DFT results

PET-MAD-S 1.6 (machine-learned potential) predicts that Ga₃Al₂P₂As₃ [Imm2, No. 44] has a formation energy from the elements of -0.5 eV per atom.
MACE-MPA-0 (machine-learned potential) predicts that Cu₂ZnSiO₄ [P3̄m1, No. 164] has a formation energy from the elements of -1.2 eV per atom.
DFT (LDA) predicts that rock-salt tin monophosphide [Fm3̄m, No. 225] (remark: doubtful: it includes the strain energy of another functional's geometry) has a formation energy from the elements of -0.1 eV per atom.
DFT-PBE gives V-phase Ti₄Ni₄Si₇ a formation energy from the elements of -0.7 eV per atom.
PBE+U gives KCr₃F₁₀ [Fdd2, No. 43] a formation energy from the elements of -3.0 eV per atom.
DFT-PBE predicts that BaNi₅As₃ [Cmcm, No. 63] has a formation energy from the elements of -0.5 eV per atom.
PW91 predicts that WN [P63mc] has a formation energy from the elements of -0.1 eV per atom. In the lab, WN (phase not stated) shows a formation enthalpy of -24 kJ/mol.
MACE-MPA-0 (machine-learned potential) predicts that Cd₄InGaO₆ [P2/m, No. 10] has a formation energy from the elements of -1.2 eV per atom.
DFT-PBE gives DyLaCr₁₀ [Immm, No. 71] a formation energy from the elements of 0.4 eV per atom.
DFT (LDA) predicts that ScPb₂AsO₆ [Fm3̄m, No. 225] (remark: doubtful: it includes the strain energy of another functional's geometry) has a formation energy from the elements of -2.0 eV per atom.
DFT (r2SCAN) gives Zr₂MoHfSi₄ [Pm, No. 6] a formation energy from the elements of -0.7 eV per atom.
DFT-PBE gives MoTi₂N₃ [P3̄m1, No. 164] a formation energy from the elements of -1.2 eV per atom.
PBE+U gives Ba₃NiIrO₆ [R3̄c, No. 167] a formation energy from the elements of -2.2 eV per atom.
DFT-PBE predicts that Mn₃Ni₃Cd₂C₂ [P4mm, No. 99] has a formation energy from the elements of 0.0 eV per atom.
DFT-PBE predicts that Hf₂CrGa₃ [Pbcm, No. 57] has a formation energy from the elements of -0.3 eV per atom.
DFT-PBEsol predicts that Cd₂Mn₂O₇ [Fd3̄m, No. 227] (remark: doubtful) has a formation energy from the elements of -1.4 eV per atom.